We ran GGA-PBE on La₄N₃F₃ [P2/m] (remark: doubtful) and found that its ε∞ (isotropic average) is 6.143 and its n_avg (long-wavelength limit, mean over directions) is 2.479.